Simulation summary

At the rev-vdW-DF2 with HSE06 band edges level, an Al-on-Sn substitution in rutile tin dioxide (chemical potentials referenced to the elemental phases) (remark: not checked against measurements) shows a formation energy with Fermi level in mid gap of -1.66 eV and a most stable charge with Fermi level in mid gap of -1 e.